First-principles data

## Hf4AlP [I422], (100)-oriented surface, 6.5 Å thin film
DFT (PBEsol) results
E_vac − E_F: 3.3 eV

## La2Ir3Ga [R-3m], point defect V_Ir (q = 0), pure-element reservoirs, 24-atom supercell
HSE06 hybrid DFT results
remark: doubtful: it includes the strain energy of another functional's geometry
formation energy: 2.0 eV

## YInGaN3, film, in (100) orientation,, about 11 Å thick, orientation given in the ordered crystal's axes, with phosphorus in place of the outermost nitrogen
HISS results
remark: doubtful: this k-mesh is coarse for a metal
electron affinity χ: 5.3 eV

## Nb2WMo3 [Cmmm], (010) surface, 13.5 Å film
r2SCAN meta-GGA results
surface energy σ: 3.0 J/m2

## KNdW2O8 [C2/m], point defect V_W (q = 0) (4-fold site), 24 atoms/cell
DFT (PBEsol) results
average displacement of first-nearest-neighbor atoms away from the defect site: -0.611 Å
largest host-atom relaxation distance: 1.311 Å

## ZrNbN [P4/nmm], (100)-oriented surface, 6.6 Å thin film
DFT (PBEsol) results
surface energy σ: 2.6 J/m2

## Ag2CuAl2 [R-3m], point defect V_Al (q = 0), 35 atoms/cell
r2SCAN meta-GGA results
average displacement of first-nearest-neighbor atoms away from the defect site: -0.003 Å
largest host-atom relaxation distance: 0.121 Å

## La3Ti2N6 [I4/mmm], (101)-oriented surface, 3.9 Å thin film
HISS results
calculated electronic band gap: 0.0 eV

## NbCo2Te3 [P21/m]
HSE06 hybrid DFT results
density of electronic states g(E) within roughly 0.4 eV on either side of the Fermi level: 0.179 states/eV per atom
highest spin magnetic moment among all atomic sites: 1.976 μ_B

## Li3SrTa4O12 [Im-3], point defect Zn_Li, sublattice concentration 1/6
HSE06 hybrid DFT results
substitution energy: 3.6 eV

## MoP2 [Cmc21], Sb substituting for P (4-fold site), 1 in 24
AM05 results
density of electronic states g(E) within roughly 0.4 eV on either side of the Fermi level: 0.194 states/eV per atom

## ordered In0.25Al0.75P0.75Sb0.25 [R3m], point defect Mg_Al (next to 4 P), sublattice concentration 1/12
DFT (PBEsol) results
substitution energy: 0.2 eV

## ordered CsZn0.25Cd0.75As [I-42m]
DFT (PBEsol) results
mass density: 5.713 g/cc
nearest-neighbor distance averaged over all atoms: 2.972 Å
lattice parameter a: 6.435 Å
c: 17.32 Å
Cd–neighbour distance averaged over the 4 closest atoms: 2.778 Å
Zn–neighbour distance averaged over the 4 closest atoms: 2.669 Å

## In2Ga2N3As [R3m], (11-20) surface, 8.9 Å film
rev-vdW-DF2 results
remark: doubtful: it includes the strain energy of another functional's geometry
surface energy σ: 0.8 J/m2

## SrCa2N2 [P-3m1], point defect Si_N, sublattice concentration 1/12
r2SCAN meta-GGA results
lattice parameter a: 4.019 Å
c: 6.975 Å
average distance from the dopant site to its 7 nearest neighbors: 3.028 Å
volumetric strain based on volume per atom: 5.774 %

## TaMo2Se2Te4 [P3m1], point defect V_Te (q = 0) (site 4 of 4), pure-element reservoirs, 36-atom supercell
SCAN+rVV10 results
remark: doubtful: it includes the strain energy of another functional's geometry
formation energy: 2.8 eV

## Mg2Sn2GeO8 [C2/m], point defect Si_Sn, sublattice concentration 1/4
DFT (PBEsol) results
substitution energy: -3.4 eV

## TiMo5Ge2 [P-4m2], neutral Ge-on-Mo antisite (next to 2 Ti), 32-atom cell
HSE06 hybrid DFT results
density of electronic states g(E) within roughly 0.4 eV on either side of the Fermi level: 0.382 states/eV per atom

## TiCr2 [Fd-3m], point defect Hf_Cr, sublattice concentration 1/16
DFT-LDA results
density of electronic states g(E) within roughly 0.4 eV on either side of the Fermi level: 0.812 states/eV per atom

## NaScP2O7 [C2]
HSE06 hybrid DFT results
mass density: 3.090 g/cc
nearest-neighbor distance averaged over all atoms: 1.641 Å
lattice parameter a: 6.745 Å
lattice parameter b: 8.538 Å
c: 4.607 Å
β (conventional cell): 101.6 degrees

## RhCu2Zn5 [C2/m], neutral Zn vacancy (next to 4 Rh and 8 Zn), 32-atom cell
r2SCAN meta-GGA results
density of electronic states g(E) within roughly 0.4 eV on either side of the Fermi level: 0.273 states/eV per atom

## γ-MnO2 [C2/m], (001)-oriented surface, 19.6 Å thin film
r²SCAN+rVV10 results
remark: not the ground state
electron affinity χ: 7.0 eV
experiment: MnO2 (β, P42/mnm): electron affinity = 5.29 eV (pyrolytic, high vacuum after heat treatment)

## TlMnAlF6 [P312], point defect He_i (q = 0), 27 atoms/cell
r2SCAN meta-GGA results
net spin magnetic moment per cell: 15 μ_B
highest spin magnetic moment among all atomic sites: 4.435 μ_B

## In5Ga2AsSb6 [Cm], point defect V_Ga (q = 0) (next to 1 As and 3 Sb), 42 atoms/cell
GAM results
remark: doubtful
net spin magnetic moment per cell: 0.973 μ_B

## RbBa2TaO5 [Immm]
DFT (PBEsol) results
G_VRH: 35.95 GPa
E_VRH: 95.25 GPa
VRH Poisson's ratio: 0.325
isotropic aggregate V_P: 4.593 km s⁻¹
polycrystalline shear wave velocity: 2.341 km s⁻¹

## orthorhombic Cu2ZnSiS4, point defect Sn_Cu, sublattice concentration 1/8
r2SCAN meta-GGA results
substitution energy: 3.1 eV

## NaSnGaF6 [P312], point defect V_F (q = 0), 27 atoms/cell
r2SCAN meta-GGA results
net spin magnetic moment per cell: 1 μ_B
highest spin magnetic moment among all atomic sites: 0.173 μ_B

## LaIrAl [P-62m], (10-10)-oriented surface, 12.2 Å thin film
r2SCAN meta-GGA results
nearest-neighbor distance averaged over all atoms: 2.726 Å
geometric slab thickness excluding atomic radii: 11.22 Å
minimum interatomic distance: 2.546 Å

## FePt3Cu2 [Cmmm], (010)-oriented surface, 11.7 Å thin film
HSE06 hybrid DFT results
net magnetic moment μ: 0.8 Bohr magnetons per atom

## ordered Ga0.125Al0.875Sb0.5As0.5 [Pmm2]
SevenNet-l3i5 (machine-learned potential) results
energy of mixing ΔE_mix (reference states: GaAl7As8 and GaAl7Sb8, both in space group Pmm2): 36.53 meV/atom

## PtPd3Cu3 [R-3]
HSE06 hybrid DFT results
density of electronic states g(E) within roughly 0.4 eV on either side of the Fermi level: 0.552 states/eV per atom

## Mn2Ga2Si [P-3m1], (10-10) surface, 10.4 Å film
rMS-RPBEl results
density of electronic states g(E) within roughly 0.2 eV on either side of the Fermi level: 0.507 states/eV per atom
spin polarization around the Fermi energy: -14.02 %
highest spin magnetic moment among all atomic sites: 3.589 μ_B